DFT results

| Compound | Theory | Remark | k_edge per path for hopping along the step foot (T = 400 °C) [s⁻¹] |
|---|---|---|---|
| a single Mg adatom at a B step (with a triangular microfacet) of Zn(0001) | transition-state theory on PBEsol with r2SCAN+rVV10's prefactor | the same calculation in r2SCAN+rVV10 missed its lab check on barriers; only a scale, as the barrier is under 3 kT | 1.8e+11 |